Simulation summary

We ran PBEsol on r2SCAN geometries on Zn replacing Ir at the coherent twin interface with (111) twin plane in iridium (Ir) in No. 225 (remark: not checked against measurements) and found that its ΔE_seg (site adjacent to the fault plane, nearest position, negative = segregation favored) is -0.176 eV.
When Nb replacing Ru at the peak of the γ-surface path for a 1/3[-12-10] displacement on (10-10) in ruthenium metal (Ru) in No. 194 is calculated with PBEsol on r2SCAN geometries (remark: not checked against measurements; the reference site may not be converged), the ΔE_seg (site adjacent to the fault plane, nearest position, negative = segregation favored) is -0.590 eV.
We ran r2SCAN (VASP) on Ge on As's site at the intrinsic stacking fault on (111) in GaAs in F-43m (charge -1) (remark: not checked against measurements; uncertain by about 0.005 eV from the potential step across the fault) and found that its dopant segregation energy at the site closest to the fault plane, taken from the side of the polar fault with the lower dopant energy, negative values meaning segregation is favored is 0.020 eV and its dopant segregation energy at the most favorable site near the fault, taken from the side of the polar fault with the lower dopant energy, negative values meaning segregation is favored is 0.008 eV.
When Sn_Al at the (10-10) IDB* inversion domain boundary in aluminium nitride (AlN) in No. 186 (charge state +1) is calculated with HSE06 on r2SCAN geometries (remark: not checked against measurements), the ΔE_seg (site adjacent to the fault plane, nearest position, negative = segregation favored) is 0.159 eV and the ΔE_seg (most favorable site near the fault, negative = segregation favored) is -0.015 eV.